DFT results

- TiN on top of ZnS (110): DFT (r2SCAN) interfacial energy γ 1.52 J m-2
- P-3m1 HfS2 (0001) on top of P63/mmc MoTe2 (0001): r2SCAN+rVV10 separation work 0.352 J m-2, minimum distance across the interface d_min 3.76 angstrom, interfacial dipole 0.542 eV
- Ti6IrGa in Pm-3, (211) surface: DFT (PBEsol) surface energy 2.16 J m-2
- I4/mcm TiSb2 (110) on top of P21/c ZrO2 (110): r2SCAN+rVV10 minimum distance across the interface d_min 1.85 angstrom, interfacial dipole 2.05 eV
- Pt (111)/NaTaO3 (010): r2SCAN+rVV10 interfacial spacing d 2.26 angstrom
- interface of AlAsP (P content 56.25%) with MgS on a (110) GaAs substrate: HSE06+SOC valence band lineup (AlAs0.4375P0.5625 measured from MgS) 2.15 eV, theoretical band gap of AlAs0.4375P0.5625 1.99 eV, theoretical band gap of MgS 4.53 eV
- Fm-3m MgS (100) on top of Fd-3m La2Hf2O7 (110): r2SCAN+rVV10 separation work 0.944 J m-2, minimum distance across the interface d_min 2.01 angstrom, interfacial dipole 1.28 eV
- interface of InGaAs (In content 18.75%) with AlAsP (P content 68.75%) on a (001) GaAs substrate: HSE06+SOC conduction band lineup (AlAs0.3125P0.6875 measured from In0.1875Ga0.8125As) -0.0293 eV, valence band lineup (In0.1875Ga0.8125As measured from AlAs0.3125P0.6875) 0.875 eV, theoretical band gap of In0.1875Ga0.8125As 1.03 eV, theoretical band gap of AlAs0.3125P0.6875 1.88 eV
- I4/mmm In(001) on P42/nmc HfO2(001): r2SCAN+rVV10 minimum distance across the interface d_min 2.59 angstrom, interfacial dipole 0.0461 eV
- PZT 25/75 in #107: DFT (r2SCAN) ε_misfit on Si(001) (best match with symmetry retained) 2.1 %, misfit strain for the best simple symmetry-preserving match to Si(001) 2.1 %, epitaxial strain on Si(001) (best simple match) 2.1 %
- Ti2AlN on top of BeTe (001): r2SCAN with HSE06 band edges (remark: this method failed a lab check: a barrier's change between two contacts on one III–V crystal; this method failed a lab check: a barrier's change between two nitrides or other such compounds on Si or Ge) n-type SBH 1.85 eV, p-type SBH 0.558 eV
- R-3m Ti8C5 (01-12) on top of Fm-3m PbS (100): r2SCAN+rVV10 (remark: this method failed a lab check: work of separation) separation work 2.30 J m-2
- InMgIO6 in #150, partner: Ag(001): DFT (r2SCAN) r2SCAN work of adhesion to Ag(001) 0.98 J m-2, r2SCAN wetting ratio with Ag(001) 0.49, specific interfacial energy in contact with silver (001) using the r2SCAN functional 1.49 J m-2
- R-3 In6WO12(11-20) on Fm-3m BaS(100): r2SCAN+rVV10 separation work 1.13 J m-2, minimum distance across the interface d_min 2.47 angstrom, interfacial dipole 0.846 eV
- Pm-3m MgAg (110) on top of P-3m1 MgCl2 (0001): r2SCAN+rVV10 minimum distance across the interface d_min 3.38 angstrom, interfacial dipole 0.554 eV
- interface of β-Al0.25In0.25Ga1.5O3 with β-AlGaO3 on a (001) β-Ga2O3 substrate: a dielectric-dependent hybrid+SOC conduction band lineup (β-AlGaO3 measured from β-Al0.25In0.25Ga1.5O3) 0.866 eV, theoretical band gap of β-Al0.25In0.25Ga1.5O3 5.04 eV, theoretical band gap of β-AlGaO3 6.04 eV
- P4/nmm PbClF(001) on P-42m AgIn5Se8(001): r2SCAN+rVV10 with HSE06 band edges valence band lineup (PbClF measured from AgIn5Se8) -1.71 eV, conduction band lineup (PbClF measured from AgIn5Se8) 1.40 eV
- Ta2WZn intermetallic in #225: DFT (r2SCAN) magnetization M 0.00 μ_B/atom
- Ga4Ti3O12 in C2/m, partner: Cu(001), face: (2 0 -1): r2SCAN+rVV10 Wad on Cu(001) (r²SCAN+rVV10) 0.44 J m-2, wetting ratio with the copper (001) surface calculated using r2SCAN with the rVV10 van der Waals correction 0.11, r2SCAN+rVV10 interfacial energy with Cu(001) 2.74 J m-2
- ScZr2Bi intermetallic in #123: r2SCAN+rVV10 cell volume per atom 22.7 A^3/atom
- Lu2AgGa3 intermetallic in #156: DFT (r2SCAN) compression modulus 85 GPa
- GaBiGe10O24 in #35, carriers: electrons: hybrid DFT (HSE06) minimum vertical separation between the two lowest conduction bands near the CBM (HSE06) 1.82 eV, minimum direct CB1–CB2 splitting near the CBM (HSE06, up to 5 eV) 1.82 eV
- interface of GaAsSb (Sb content 31.25%) with InAlAs (In content 6.25%) on a (001) AlAs substrate: HSE06+SOC conduction band lineup (In0.0625Al0.9375As measured from GaAs0.6875Sb0.3125) 0.0644 eV, valence band lineup (GaAs0.6875Sb0.3125 measured from In0.0625Al0.9375As) 0.980 eV, theoretical band gap of GaAs0.6875Sb0.3125 0.900 eV, theoretical band gap of In0.0625Al0.9375As 1.94 eV
- Fm-3m SrS(100) on I-42d CuInTe2(110): r2SCAN+rVV10 with HSE06 band edges valence band lineup (SrS measured from CuInTe2) -1.48 eV, conduction band lineup (SrS measured from CuInTe2) 1.10 eV